Calculated properties

CeIrCoO6 (P312) | PBEsol | computed band gap: 0.00 eV